Calculated properties

| crystal | symmetry | system | method | remark | relative enthalpy ΔH vs. the I-4m2 polymorph [meV per atom] |
|---|---|---|---|---|---|
| cubic ordered Si0.5Sn0.5 | Pm-3m, No. 221 | at p = 2 GPa | GFN1-xTB (tight binding) | - | 46.96 |
| WTaO4 | I-4m2 | at 12 GPa, started as F222 | DFT-PBE | doubtful: it includes the strain energy of another functional's geometry | 0.020 |
| SnGe | P63/mmc | at 4 GPa | PET-OMat-S (machine-learned potential) | - | 57.48 |